Mn at the Σ27 (115)[1-10] symmetric tilt grain boundary in fcc Cu, 1.0 at/nm² of solute; DFT-r2SCAN (remark: this method missed its lab check; may depend on the cell's size); most negative segregation energy among the sites, from the most stable site in bulk Cu (negative = attractive): -0.30 eV